Simulation summary

[r²SCAN+rVV10] amorphous SiO₂ (densified), one N2 molecule, at rest in the lowest-energy site of one cell, centered 2.97 Å from the nearest atom of the pristine glass, shortest contact N–O 2.97 Å (remark: the glass is a bond-switching model): q_Bader(molecule) = -0.01 e, bond length r of the molecule = 1.111 angstrom, Δr_max of the host atoms = 0.08 angstrom, strain energy of the glass network = 0.01 eV
[r²SCAN+rVV10] organosilicate glass (SiCOH) with two methyl groups to three Si (modelled as Si27C18O45H54), one H2O molecule, at one cell's lowest site, centred 2.92 Å from the nearest atom of the undisturbed glass, closest contact H to O 2.07 Å, at rest (remark: the glass is a bond-switching model): q_Bader(molecule) = -0.02 e, max. bond length (molecule) = 0.970 angstrom, Δr_max of the host atoms = 1.16 angstrom, strain energy of the glass network = 0.09 eV